DFT results

| crystal | space group | method | ΔE<sub>f</sub> [eV per atom] |
|---|---|---|---|
| Cu<sub>3</sub>O<sub>4</sub>Sn | #107 | rev-vdW-DF2 | -0.73 |
| Ge<sub>3</sub>Hf<sub>4</sub>SiV<sub>4</sub> | #38 | r²SCAN | -0.71 |
| BaPb<sub>4</sub>S<sub>4</sub>Te | #44 | PBEsol | -0.81 |
| Ta3W3Mo | R3m | r²SCAN | -0.08 |